First-principles data

1. TiVO4 [#119]: GGA-PBEsol average DOS within approximately ±0.2 eV of the Fermi level 0.528 states/eV per atom, spin polarisation in the vicinity of the Fermi level 94.57 %, maximum spin magnetic moment on a single atom 0.937 μB
2. cobalt(II) selenide (CoSe) [#194], external pressure of 8 GPa: GGA-PBEsol lowest Γ-point phonon frequency excluding acoustic modes (imaginary reported as negative) 117.4 1/cm
3. KSn2PCl6 [P4/mmm], on the lattice of RbSn2PCl6: GGA-PBE average DOS within approximately ±0.2 eV of the Fermi level 1.522 states/eV per atom
4. Ti2TaMoAl12 [#123]: GGA-PBEsol average DOS within approximately ±0.4 eV of the Fermi level 0.345 states/eV per atom
5. BaTi2O5 [C2/m]: GGA-PBE hole effective mass (harmonic mean over directions) 3.705 m₀
6. TaNb3C4 [#187], biaxially strained by +2.4% in the (0001) plane: CHGNet 0.3.0 (machine-learned potential) V/N 13.9 A^3/atom
7. PdAg2Cu3Sn2 [#6]: PET-MAD-S 1.6 (machine-learned potential) formation enthalpy -0.01 eV atom⁻¹
8. NbSiC2 [#156], uniaxial strain ∥ [1-100]: +1.5%: GGA-PBEsol unit cell dimension a 3.230 Å, c 10.89 Å, crystallographic density Dx 4.939 g cm⁻³, mean nearest-neighbor separation 1.965 Å, smallest first-neighbour distance of niobium 2.016 Å, distance from Nb to its farthest first-shell neighbor 2.169 Å
9. NiPtGeSi [#31]: SevenNet-0 (machine-learned potential) V/N 14.5 A^3/atom
10. MgZn5O6 [P3m1]: WC (remark: doubtful: it includes the strain energy of another functional's geometry) formation enthalpy -1.65 eV atom⁻¹
11. Pb2SnI6 [#156]: PBE0@PBE calculated smallest direct gap 3.262 eV
12. Hf5CuSn3 [P63/mcm], at 4 GPa: SevenNet-l3i5 (machine-learned potential) V/N 20.0 A^3/atom
13. Sn2GeSiO8 [Cmmm], -3% uniaxial strain along [010]: MACE-MPA-0+D3(BJ) (machine-learned potential) V/N 10.2 A^3/atom
14. AgNi [#123], uniaxial strain ∥ [001]: +2.4%: GGA-PBEsol total magnetic moment per atom 0.13 μB/atom
15. PbFe2SnO6 [#123], external pressure of 1.5 GPa: r²SCAN calculated electronic band gap 0.00 eV
16. SnGe [I-4m2]: PBEsol+SOC average DOS within approximately ±0.2 eV of the Fermi level 0.108 states/eV per atom